Formula, System, Method, Remark, 0 K thermochemical threshold energy [eV]
gas-phase ion-pair formation e⁻ + YCl2(OEt) → YCl2⁻ + OEt⁺ (rearranged) + e⁻, -, PBE0-D3(BJ)//ωB97X-D3(BJ), not checked against measurements, 9.87
the gas-phase dissociative ionization e⁻ + MoO2(OEt) → MoO2⁺ + OEt + 2 e⁻, -, PBE0-D3(BJ)//ωB97X-D3(BJ), not checked against measurements; a structure keeps a stray imaginary mode, 12.99
the gas-phase dissociative ionization e⁻ + ZrCp(NMe2) → Zr(NMe2)⁺ (rearranged) + Cp + 2 e⁻, -, ωB97M-V//ωB97X-D3(BJ), not checked against measurements, 10.11
Br atom elimination from NbBr4 upon gas-phase electron capture to leave the NbBr3⁻ anion, -, ωB97M-V//ωB97X-D3(BJ), not checked against measurements, 0.94
dissociative ionization of gaseous YF2 into YF + F⁺ + 2 e⁻ by electron impact, -, PBE0-D3(BJ)//ωB97X-D3(BJ), not checked against measurements, 23.80
gas-phase dissociative ionization e⁻ + InCl(OiPr) → In(OiPr)⁺ + Cl + 2 e⁻, -, PBE0-D3(BJ)//ωB97X-D3(BJ), not checked against measurements, 10.19
dissociative electron attachment to gas-phase AlH2(SH) producing AlH2⁻ and SH, -, ωB97M-V//ωB97X-D3(BJ), not checked against measurements, 3.07
the gas-phase ion-pair formation e⁻ + CH3CF2 → CH3CF⁺ + F⁻ + e⁻, "parent molecule: 1,1-difluoroethyl radical", ωB97M-V//ωB97X-D3(BJ), not checked against measurements, 10.21
gas-phase dissociative ionization e⁻ + Zn(CH2Ph)Cl → ZnCl + CH2Ph⁺ + 2 e⁻, -, r2SCAN-D4//ωB97X-D3(BJ), not checked against measurements, 9.76
F atom elimination from CuF(OH) upon gas-phase electron capture to leave the Cu(OH)⁻ anion, -, PBE0-D3(BJ)//ωB97X-D3(BJ), not checked against measurements; the double hybrid and the other functionals disagree, 2.93
dissociative ionization of gaseous WO2F2 into WO2F + F⁺ + 2 e⁻ by electron impact, -, CCSD(T)//ωB97X-D3(BJ), not checked against measurements, 23.34
gas-phase dissociative electron attachment e⁻ + SeCl(OMe) → Se(OMe) + Cl⁻, -, PBE0-D3(BJ)//ωB97X-D3(BJ), not checked against measurements, -0.83